Calculated properties

When ordered chalcopyrite zinc tin diphosphide (uniaxial strain ∥ [110]: +3%) is calculated with HSE, the calculated Eg is 1.53 eV. In the lab, unstrained ZnSnP2 (I-42d) shows a band gap of 1.66 eV.